| Formula | Space group | Theory | K0 [GPa] | observed |
|---|---|---|---|---|
| As2 Cu1 Y1 | P4/nmm | GGA-PBEsol | 100 | - |
| rutile SnO2 | P42/mnm | GGA-PBEsol | 191 | bulk modulus 218 GPa (rutile, K' fixed at 7) |